[hybrid DFT (HSE06)] c-silicon, indium at a substitutional site next to carbon in an interstitial position (In_Si–Cᵢ), charge 0, spin 1/2, about Cs symmetry, nucleus: Si with 1 C at 1.80 Å, 3 Si at 2.33 to 2.48 Å and 1 In at 3.02 Å, 1.8 Å from the atom with the most spin (remark: sensitive to the k-mesh; rough, as it's sensitive to the k-mesh; the isotropic part lacks core polarization): smallest-magnitude principal value of the ²⁹Si hyperfine tensor = 34.4 MHz, median-magnitude eigenvalue of A(²⁹Si) = 37.8 MHz, ²⁹Si HF tensor principal value Aii (largest in magnitude) = 37.9 MHz